Formula, Symmetry, System, Functional, Remark, Principal ⁹¹Zr hyperfine value (smallest in size) [MHz], Principal ⁹¹Zr hyperfine value (middle in size) [MHz], Principal ⁹¹Zr hyperfine value (largest in size) [MHz]
baddeleyite (ZrO2), -, "C–Hf defect pair (C_O–Hf_Zr), charge -1, spin 1/2, on the O site with 4 Zr at a mean 2.21 Å, about C1 symmetry, nucleus: Zr with 6 O at 2.05 to 2.31 Å and 1 C at 2.27 Å, 2.27 Å from the atom with the most spin", HSE06, this charge is never the stable one; the isotropic part is numerically unsure by about 3 MHz; the isotropic part lacks core polarization, -68.6, -71.6, -127
ordered Hf0.5Zr0.5O2, "Pc, No. 7", "substitutional La impurity at the Hf site (La_Hf), polar orthorhombic phase, Hf and Zr in alternate (001) planes, charge +1, spin 1, about C1 symmetry, nucleus: Zr with 7 O at 2.03 to 2.28 Å, 8.3 Å from the atom with the most spin", HSE06, "a lower, rearranged state exists; the defect's images may have set the spin's place; the isotropic part is numerically unsure by about 3 MHz; the isotropic part lacks core polarization", -4.35, -4.45, -12.7